First-principles data

Q: What does TASK give for an O-vacancy defect close to the Al₂O₃-on-InP(001) interface (InP termination: In) (0.1 Å into the amorphous Al2O3 from interface 1, the upper cation-terminated (001) face of InP against Al2O3, at a site bonded to 1 Al + 2 In) (remark: one site in one model; includes a wider rearrangement of the stack; not converged with the cell's size; a lower structure may be missing; the same calculation in HSE06 missed its lab check)?
A: The transition level above valence band of InP (+2/0) is 0.08 eV.